Simulation summary

PBEsol gives BaIrNiCu in R3m a phonon-limited resistivity at 300 K of 22.9 μΩ cm.
PBEsol predicts that Pd₂PtHf in No. 123 has a phonon-limited resistivity at 300 K of 10.4 μΩ cm.
r2SCAN predicts that SrCa2Zn3 in P4/mmm has a phonon-limited resistivity at 300 K of 22.5 μΩ cm.
PBEsol gives NbTiCN in No. 166 a phonon-limited resistivity at 300 K of 24.1 μΩ cm.
r2SCAN predicts that Mo2GeSi3 in P4mm has a phonon-limited resistivity at 300 K of 18.2 μΩ cm.
r2SCAN predicts that Al₄CuPd₂ in No. 123 has a phonon-limited resistivity at 300 K of 7.4 μΩ cm.
PBEsol gives δ′-NbN in P63/mmc (+0.8% uniaxial strain along [0001]) a phonon-limited resistivity at 300 K of 15.5 μΩ cm. Measurements on unstrained NbN (fcc, Fm-3m) find a resistivity of 78 μΩ cm.
PBEsol predicts that InAu₂Ni in No. 123 has a phonon-limited resistivity at 300 K of 16.3 μΩ cm.
r2SCAN gives CaHfNbIr2 in I-4m2 a phonon-limited resistivity at 300 K of 24.9 μΩ cm.
r2SCAN gives IrMo in No. 123 a phonon-limited resistivity at 300 K of 7.4 μΩ cm.
PBEsol predicts that AgAuCa in No. 74 (lattice parameters set to CaRhAg values) has a phonon-limited resistivity at 300 K of 14.2 μΩ cm.
PBEsol gives NbTiGe in No. 189 (remark: doubtful) a phonon-limited resistivity at 300 K of 116.7 μΩ cm.